DFT results

Calculations on V-doped ZnO (P63mc, 2.78% of Zn sites substituted, 1.2×10²¹ cm⁻³) (r2SCAN cell size and shape kept as before doping, periodically spaced neutral dopants, local point group 3m) with r2SCAN (remark: not checked against measurements) yield a mean NN distance dNN of V of 1.916 angstrom, a minimum nearest-neighbour distance of V of 1.912 angstrom, a maximum nearest-neighbour distance of V of 1.929 angstrom, a V displacement from the substitutional site of 0.04 angstrom, a total spin moment per impurity of 2.06 Bohr magnetons and a mean bond distance between the atom to be replaced and its first neighbours in the perfect host crystal of 1.973 angstrom.